DFT results

Q: What does r²SCAN+rVV10 give for cubic rocksalt (B1) AlN with zinc and tantalum substituting 16.7% and 8.33% of the cations, respectively (stress-free, one quasi-random Al36Zn8Ta4N48 cell) (remark: not checked against measurements)?
A: The lattice constant a is 4.133 Å.

Q: What does r²SCAN+rVV10 give for SiF4 on the fully Si–OH terminated 4H-SiC(0001) surface (coverage 1.02 per nm², intact) (remark: not checked against measurements; an idealized termination)?
A: The adsorption energy (negative if bound) is -0.33 eV.

Q: What does optB88-vdW//r²SCAN+rVV10 give for the reaction Hf(MeCp)2Me2 → C14H19Hf* + H* (by C-H scission; Hf(MeCp)2Me2 = dimethylbis(methylcyclopentadienyl)hafnium) on clean (111) surface of platinum (1.07 nm² cell) (remark: r2SCAN+rVV10 missed its lab check on barriers; a lower path may exist; a lower, reacted state exists; its electronic state is in doubt)?
A: The activation barrier (from the adsorbed state) is 0.56 eV.

Task: estimate the HSE06 hybrid DFT result for interstitial Cu in zinc-blende SiGe [F-43m] (an ordered alloy, charge 0, spin 1/2, about Td symmetry, nucleus: Ge with 4 Si at 2.40 to 2.41 Å, 4.86 Å from the atom with the most spin, mean of 4 alike) (remark: probably depends on the cell's size; the isotropic part lacks core polarization).
Answer: isotropic ⁷³Ge hyperfine coupling a -33.5 MHz and axial ⁷³Ge hyperfine coupling b (A∥ = a + 2b) -0.84 MHz

Q: What does DFT-LDA give for gadolinium-doped Ga0.75Sc0.25N, rocksalt phase, doping level 4.17% of cation sites (stress-free, one quasi-random Ga34Sc12Gd2N48 cell) (remark: the same calculation in r2SCAN+rVV10 missed its lab check)?
A: The energy relative to the wurtzite phase is 425.6 meV per formula unit.

Q: What does rev-vdW-DF2//r²SCAN+rVV10 give for the reaction HF(g) → F(surface) + 1/2 H2(g) on initially bare Al(111), after adsorbing 29.0 F per nm² (0.83 nm² cell) (remark: r2SCAN+rVV10 missed its lab check; a rebuilt layer, which a real surface needn't reach)?
A: The mean reaction energy (from zero up to this coverage) is -1.97 eV.

Task: estimate the r²SCAN+rVV10//rev-vdW-DF2 result for AlBr2Cl adsorbed on the Al-terminated Al3Ti(110) surface (remark: the same calculation in rev-vdW-DF2 missed its lab check on binding energies).
Answer: harmonic free energy of adsorption at 10 Pa (200 °C) -0.90 eV, harmonic free energy of adsorption at 10 Pa (300 °C) -0.64 eV and harmonic free energy of adsorption at 10 Pa (400 °C) -0.38 eV

Task: estimate the RPBE//rev-vdW-DF2 result for atomic hydrogen on the cobalt/silicon-terminated (100) face of CoSi precovered with silicon at 13.7 atoms/nm² (1.17 nm² cell) (remark: the same calculation in rev-vdW-DF2 missed its lab check on clean surfaces).
Answer: formation energy (against H2(g)) -0.48 eV and change in adsorption energy from the clean surface (positive if weaker) -0.36 eV

Q: What does r2SCAN meta-GGA give for the hydrogen-hydrogen pair (H_i–H_i) in monoclinic zirconium(IV) oxide (charge 0, C1 symmetry, local vibrational mode: the 2nd highest of 4, a rattling of H2 mixed with its rotation, which is far from harmonic)?
A: The isotope shift of the harmonic wavenumber (D in place of H at both of the defect's H) is -347.1 cm-1 and the harmonic H/D wavenumber ratio (D in place of H at both of the defect's H) is 1.398.

Task: estimate the ωB97M-V/SMD//B3LYP-D4 with no outer waters result for the [Hg(H2O)6]2+ cation in aqueous media (octahedral, singlet).
Answer: intrinsic atomic orbital charge on Hg 1.53 e, mean intrinsic atomic orbital charge per water ligand 0.08 e and intrinsic atomic orbital charge on the most positive H 0.434 e

Q: What does HSE06 on r²SCAN+rVV10 geometries give for Hf0.5Zr0.5O2 (T phase, P42/nmc symmetry) (clamped to the polar phase's (001) plane at -1% biaxial strain, in its own lowest orientation, one quasi-random Hf16Zr16O64 cell) (remark: the same calculation in r2SCAN+rVV10 missed its lab check)?
A: The energy relative to the polar Pca21 film is 53.1 meV per formula unit.

Q: What does a collision-limit estimate on r²SCAN-D4//PBE0-D3(BJ) give for the gas-phase reaction GaEt3(thf) → GaEt3 + THF (thf: tetrahydrofuran) (remark: not checked against measurements)?
A: The log10 of an upper bound on the high-pressure rate constant in s⁻¹ (200 °C) is 12.0.

Q: What does scalar-relativistic ωB97M-V give for an isolated pair of neutral La and Ta atoms (lowest electronic state found, classical scattering by the repulsive part of the potential, by centre-of-mass energy) (remark: not checked against measurements)?
A: The momentum-transfer cross section (at 100 eV) is 5.59 Å², the momentum-transfer cross section (at 300 eV) is 3.69 Å², the momentum-transfer cross section (at 1000 eV) is 2.15 Å² and the momentum-transfer cross section (at 3000 eV) is 1.21 Å².

Task: estimate the DFT (PBEsol) result for wurtzite AlN doped with 16.7% Gd on the cation sites ((0001) film at -2% biaxial strain, one quasi-random Al40Gd8N48 cell) (remark: the same calculation in HSE06 missed its lab check; 4f levels left out).
Answer: calculated band gap (counting any defect levels) 3.14 eV

Task: estimate the HSE06-D3(BJ)//r²SCAN+rVV10 result for the reaction In* + 3 F* + 3 HNMe2(g) → In vacancy + In(NMe2)3(g) + 3 HF(g) at a top In atom (originally bonded to 3 O and 3 F) on fluorinated bixbyite In2O3(111), with 3.4 F per nm² (1.78 nm² cell) (remark: r2SCAN+rVV10 missed its lab check on which materials etch).
Answer: overall reaction energy per atom removed 7.77 eV

Task: estimate the r2SCAN meta-GGA result for a Ga atom (bonded to 4 O; 3.27 Å from the defect) at an O vacancy (charge 0; the missing O was bonded to 3 Ga; nearest metals Ga at 1.3 Å, Ga at 1.7 Å, Ga at 3.0 Å, Ga at 3.2 Å and Ga at 3.3 Å) in amorphous Ga2O3 (remark: such values missed their lab check; a learned potential made the glass; includes a lasting rearrangement of the glass).
Answer: quadrupole coupling C_Q of ⁷¹Ga -8.7 MHz and field-gradient asymmetry η 0.88

Q: What does ωB97M-V/SMD//B3LYP-D4 give for aqueous-phase Si–N bond breaking by HF in silicon nitride modeled by the Si(NH2)2F-NHSiH3 cluster (3 further explicit waters, etchant at 1 mol/L, associative path) (remark: this method missed its lab check)?
A: The electronic energy of the reactant complex relative to the separated reactants is -46.5 kJ/mol, the electronic energy of the first transition state relative to the separated reactants (Si-F forms) is -36.8 kJ/mol, the electronic energy of the first intermediate relative to the separated reactants (adduct) is -120.5 kJ/mol, the electronic energy of the second transition state relative to the separated reactants (Si-O forms) is -66.7 kJ/mol, the electronic energy of the second intermediate relative to the separated reactants (adduct) is -72.6 kJ/mol and the electronic energy of the third transition state relative to the separated reactants (3 H transfers) is -61.6 kJ/mol.

Q: What does RPBE give for magnesium replacing aluminum (MgAl) in CuAl [C2/m] (the 4i Al site whose nearest neighbor is Cu at 2.50 Å, cell with β = 125°) (remark: not checked against measurements)?
A: The formation energy relative to that of Mg's most stable site (extreme Cu-rich limit, where a native defect costs no energy) is 0.10 eV, the formation energy relative to that of Mg's most stable site (extreme Al-rich limit, where a native defect costs no energy) is 0.10 eV and the formation energy relative to that of Mg's most stable site (chemical potentials midway between their two extremes) is 0.10 eV.

Task: estimate the LC-ωPBE-D3(BJ)/SMD//B3LYP-D4 result for Si-Si bond cleavage in Si(SiH3)(OH)2-SiH3 (a cluster model of silicon) by OH⁻ in aqueous solution (3 further explicit waters, etchant at 1 mol/L, associative path) (remark: this method missed its lab check).
Answer: Gibbs energy barrier at 25 °C (largest rise from the reactants or any minimum reached first) 45.9 kJ/mol and log10 of the Eyring rate per bond in s⁻¹ (25 °C, 1 mol/L of etchant) 4.8

Q: What does ωB97M-V//ωB97X-D3(BJ) give for the gas-phase dissociation SiHCl2I⁻ → SiHCl2⁻ + I (remark: not checked against measurements)?
A: The dissociation energy at 0 K is 1.62 eV.

Q: What does r²SCAN-D4/SMD//B3LYP-D4 give for the aqueous cleavage of the Si-N bond of Si(CH3)2(NH2)-NHSiH3 (a cluster model of SiCN) by HF (3 further explicit waters, etchant at 1 mol/L, associative path) (remark: this method missed its lab check; in ωB97M-V/SMD it lies below a neighboring minimum, so is no barrier from that side)?
A: The Gibbs energy of the second transition state relative to the separated reactants (H transfer, 25 °C) is 10.7 kJ/mol.

Q: What does r²SCAN+rVV10 give for a lone iridium (Ir) atom on free-standing monolayer h-BN with an isolated B vacancy, lattice stretched 6% in both in-plane directions (remark: not checked against measurements; leaving the opening costs more)?
A: The barrier to pass through the sheet from where it lands is 0.77 eV.

Q: What does LAK give for 3R-Ta2CS2 [R-3m] (r2SCAN structure) (remark: without dispersion, so weakly bound layers or chains may lie too far apart)?
A: The mean Fermi velocity is 6.87 ×10⁵ m/s.

Task: estimate the r²SCAN ΔSCF on r²SCAN+rVV10 geometries result for an N atom (bonded to 2 O) of intact adsorbed NO2 on pristine copper (111) substrate (coverage 1.14 per nm²) (remark: not checked against measurements).
Answer: core-level N 1s binding-energy shift (relative to N bonded to 3 H in gaseous NH3, after adding the adsorbate-free surface's work function) -0.10 eV, initial-state part of the N 1s shift (relative to N bonded to 3 H in gaseous NH3, after adding the adsorbate-free surface's work function) 5.18 eV and final-state (screening) part of the N 1s shift (relative to N bonded to 3 H in gaseous NH3, after adding the adsorbate-free surface's work function) -5.28 eV

Task: estimate the transition-state theory on rev-vdW-DF2//r²SCAN+rVV10 result for the reaction [C5H9O2]* + HfCp(NMe2)3 → NMe2* + [C5H9O2]Hf(C5H5)(NMe2)2* (HfCp(NMe2)3 = (cyclopentadienyl)tris(dimethylamido)hafnium) at a full inhibitor layer of pivalic acid (bound by tBuCOOH → C5H9O2* + ½ H2; 3.8 per nm²), less one molecule per cell, on clean (0001) surface of ruthenium (1.57 nm² cell, gas at 10 Pa) (remark: not checked against measurements; from a constrained structure, not a true saddle; the final products' energy is unknown; with estimated vibrations).
Answer: log10 of the net rate per site in s⁻¹, ignoring competing reactions (150 °C) -31.6, log10 of the net rate per site in s⁻¹, ignoring competing reactions (250 °C) -26.9 and log10 of the net rate per site in s⁻¹, ignoring competing reactions (350 °C) -23.7

Q: What does transition-state theory on optB88-vdW//r²SCAN+rVV10 give for the reaction [C2H3O2]* + Ru(tmm)(CO)3 → [C2H3O2]Ru(tmm)(CO)2* + CO (Ru(tmm)(CO)3 = tricarbonyl(trimethylenemethane)ruthenium) at a full inhibitor layer of acetic acid (bound by AcOH + OH* → C2H3O2* + H2O; 4.1 per nm²) on amorphous TiO2 with 4.1 OH/nm² (1.46 nm² cell, gas at 10 Pa) (remark: not checked against measurements; an unconfirmed saddle; one patch of a glass that a learned potential made; with estimated vibrations)?
A: The log10 of the rate constant of the reaction from the adsorbed state in s⁻¹ (250 °C) is -5.0.

Task: estimate the r²SCAN with semicore states result for an O atom (bonded to 2 In and 1 Ga at 1.81 to 2.13 Å) in amorphous In-Ga-Zn-O (In:Ga:Zn = 2:1:2) (defect-free, quenched sample 4) (remark: such values missed their lab check; a learned potential made the glass).
Answer: quadrupole coupling C_Q of ¹⁷O 5.34 MHz

Q: What does HSE06 (relaxed in HSE06) give for N_O in amorphous Ga-Zn oxide (Ga:Zn = 1:2) (at an O site originally bonded to Ga at 1.82 Å, Zn at 1.92 Å, Zn at 1.99 Å) (remark: a learned potential made the glass; not checked against measurements, and a related check on crystals missed; one site in one model)?
A: The transition level below conduction band (+1/0) is 1.87 eV, the transition level below conduction band (0/-1) is 0.84 eV, the transition level above valence band (+1/-1) is 1.42 eV, the transition level above valence band (+1/0) is 0.90 eV and the transition level above valence band (0/-1) is 1.93 eV.

Q: What does DFT-LDA give for MgO:Be (rock salt, 4 Be_Mg in 16 f.u.) (one quasi-random cell, (001) film clamped to the lattice of NbN, space group P1, pseudocubic axes a ≤ b, single domain at 0 K and fixed strain) (remark: not checked against measurements; the rock-salt cell is far from its ideal form; r2SCAN+rVV10 misses the rise in permittivity seen in real (Be,Mg)O films)?
A: The permittivity between fields of ±1 MV/cm (normal to the film) is 9.42, the polarization induced by 1 MV/cm (normal to the film, in the stiffer sense) is 0.74 μC/cm² and the energy density stored at 1 MV/cm (normal to the film, in the stiffer sense) is 0.37 J/cm³.

Task: estimate the CCSD(T)//ωB97X-D3(BJ) result for the MoOF + F channel of gas-phase MoOF2 dissociation (remark: not checked against measurements; some of this molecule's thresholds have a large triples correction).
Answer: bond dissociation energy at 0 K 5.51 eV

Q: What does transition-state theory on ωB97M-V//r²SCAN+rVV10 give for the reaction CF3COOH → O2CCF3* + H* on amorphous HfO2 with 6.7 OH per nm² (1.19 nm² cell, gas at 10 Pa) (remark: r2SCAN+rVV10 missed its lab check on sticking probabilities; no saddle was found; one patch of a glass that a learned potential made; other bonds change too; the product can fall back, so it assumes a further step that takes 1 s)?
A: The log10 of the net rate per site in s⁻¹, ignoring competing reactions (150 °C) is 4.4, the log10 of the net rate per site in s⁻¹, ignoring competing reactions (250 °C) is 2.3, the log10 of the net rate per site in s⁻¹, ignoring competing reactions (350 °C) is -0.3 and the log10 of the net rate per site in s⁻¹, ignoring competing reactions (450 °C) is -2.1.

Q: What does rev-vdW-DF2 give for SiCl3CH2CHCH2* -> SiCl2CH2CHCH2* + Cl* on δ-Ni2Si(100) with Ni termination, in the b < a < c setting?
A: The Si-Cl distance in the transition state (breaking bond) is 2.14 Å, the magnitude of the transition state's imaginary frequency (rigid slab) is 86 cm-1, the net Bader charge on the adsorbate in the transition state is -0.23 e and the zero-point correction to the forward barrier is -0.02 eV.